| Crystal | Space group | Method | Volume [Å3/atom] |
|---|---|---|---|
| Ti4RhPd | Cmmm | DFT-r2SCAN | 16 |